DFT results

When F in an interstitial site of the (112) symmetric tilt grain boundary about [11̄0] in C11b WSi₂ (most stable interstitial site that displaces no host atom, one solute atom per 0.82 nm²) is calculated with r2SCAN (remark: not checked against measurements), the segregation energy from an interstitial site in bulk WSi2 (negative if bound) is -3.24 eV.